- H-passivated Ge0.875Sn0.125(001)-2×1, except at the reaction site, pseudomorphic to Ge with −1.9% in-plane strain, reaction Cl* + H* → HCl(g) (recombinative desorption) at the two atoms of one dimer (Ge-Cl and Ge-H), 2.56 nm² surface cell: HSE06-D3(BJ)//r²SCAN+rVV10 (remark: r2SCAN+rVV10 missed its lab check on barriers; one random arrangement of the alloy) activation energy Ea 1.75 eV, activation energy of the reverse reaction starting from the adsorbed products 0.05 eV, overall energy barrier including desorption (largest rise from any state to a later one) 1.94 eV
- amorphous In-Ga-Zn oxide (In:Ga:Zn = 1:1:4), Zn atom (bonded to 4 O; 2.61 Å from the defect) at an O vacancy (charge +2; the missing O was bonded to 2 Ga and 1 Zn; nearest metals Zn at 2.6 Å, Ga at 3.0 Å, Zn at 3.1 Å, Ga at 3.1 Å and In at 3.1 Å): DFT (r2SCAN) (remark: not checked against measurements; a learned potential made the glass; includes a lasting rearrangement of the glass; without the cell's charged background, about 0.2 eV higher per unit of positive charge; with the core hole its sign may differ) initial-state Zn 1s core-level binding energy shift relative to the Zn average in the defect-free film 0.09 eV, initial-state contribution to the Zn 1s binding energy shift, referenced to the same atom with no defect present -0.04 eV